When a trigonal CaMg2Bi2(11-20) slab in P-3m1 (9.6 Å film) is calculated with PET-OMAD-S (machine-learned potential), the E_surf is 0.57 J m⁻². We ran PET-OMat-S (machine-learned potential) on the (10-10) surface of Ta2V3Si in P63/mmc (12.7 Å film) and found that its E_surf is 2.60 J m⁻².